| Compound | Symmetry | System | Theory | Result |
|---|---|---|---|---|
| MnHfN2 | P3m1 | on the lattice of ZnHfN2 | r2SCAN | electronic density of states near the Fermi level (within about 0.2 eV) 0.138 states/eV per atom; spin polarisation near the Fermi level 44.94 %; highest spin magnetic moment among all atomic sites 3.921 Bohr magnetons |
| Ni2PtRu3 | No. 156 | - | WC | electronic density of states near the Fermi level (within about 0.2 eV) 1.305 states/eV per atom; spin polarisation near the Fermi level -38.09 %; highest spin magnetic moment among all atomic sites 0.613 Bohr magnetons |
| Sn2Ge3 | R3m | - | PBEsol | electronic density of states near the Fermi level (within about 0.2 eV) 0.059 states/eV per atom; Hill-averaged shear modulus GH 31.64 GPa; Hill-averaged Young's modulus 79.49 GPa; c11 100.2 GPa; c12 35.15 GPa; c13 27.39 GPa |
| LuCoC2 | Amm2 | - | HSE06 | electronic density of states near the Fermi level (within about 0.2 eV) 0.172 states/eV per atom |
| Rh2LaB2O | No. 139 | shear strain of +1.5% between the [110] and [001] directions | r²SCAN+SOC | electronic density of states near the Fermi level (within about 0.2 eV) 0.337 states/eV per atom; elastic strain energy 0.822 meV/atom; σ_shear 1.381 GPa |
| MnFe2Ge | Fm-3m | - | WC | electronic density of states near the Fermi level (within about 0.2 eV) 1.012 states/eV per atom; Fermi-surface average of vF 1.394 10⁵ m/s; spin polarisation near the Fermi level 94.35 %; highest spin magnetic moment among all atomic sites 2.430 Bohr magnetons |
| Ni2PtPdGeSi | No. 99 | -1.6% [110] uniaxial strain | HSE06 | electronic density of states near the Fermi level (within about 0.2 eV) 0.117 states/eV per atom; elastic strain energy 2.765 meV/atom; σ (uniaxial, tension positive) -4.336 GPa |
| NiCo3Rh2Ti2 | No. 69 | +2.4% [001] uniaxial strain | r2SCAN | electronic density of states near the Fermi level (within about 0.2 eV) 0.921 states/eV per atom; elastic strain energy 5.046 meV/atom; σ (uniaxial, tension positive) 5.614 GPa |
| Zn3Au | No. 194 | - | r2SCAN | electronic density of states near the Fermi level (within about 0.2 eV) 0.210 states/eV per atom |
| LaCuGa2Al | I-4m2 | on the lattice of LaAgGa2Al | r2SCAN | electronic density of states near the Fermi level (within about 0.2 eV) 0.265 states/eV per atom; directionally averaged bare plasma frequency 4.115 eV; free-carrier plasma energy in the ab plane 4.446 eV; free-carrier plasma energy in the c direction 3.357 eV; directionally averaged resistivity–mean free path product 20.95 10⁻¹⁶ Ω m²; ab-plane ρ × λ 19.24 10⁻¹⁶ Ω m² |
| Al5Ta | No. 8 | - | r²SCAN+D3(BJ)+SOC | electronic density of states near the Fermi level (within about 0.2 eV) 0.337 states/eV per atom |
| Ga5IrTi | No. 123 | - | PBEsol | electronic density of states near the Fermi level (within about 0.2 eV) 0.476 states/eV per atom; Hill-averaged shear modulus GH 42.18 GPa; Hill-averaged Young's modulus 113.5 GPa; c11 196.1 GPa; c12 59.55 GPa; c13 101.8 GPa |
| Mn2Ni3Co | No. 156 | - | LAK | electronic density of states near the Fermi level (within about 0.2 eV) 1.020 states/eV per atom; spin polarisation near the Fermi level -63.80 %; highest spin magnetic moment among all atomic sites 3.397 Bohr magnetons |
| CrTi2Mg | No. 123 | in the MgTi2Mo lattice | N12 | electronic density of states near the Fermi level (within about 0.2 eV) 1.183 states/eV per atom; Fermi-surface average of vF 1.998 10⁵ m/s |
| CuAu2Pt | No. 65 | - | PBEsol | electronic density of states near the Fermi level (within about 0.2 eV) 0.344 states/eV per atom; Fermi-surface average of vF 7.665 10⁵ m/s; Hill-averaged shear modulus GH 46.88 GPa; Hill-averaged Young's modulus 130.4 GPa; directionally averaged bare plasma frequency 6.657 eV; directionally averaged resistivity–mean free path product 10.16 10⁻¹⁶ Ω m² |
| Pd5Os | No. 65 | - | r2SCAN | electronic density of states near the Fermi level (within about 0.2 eV) 1.129 states/eV per atom |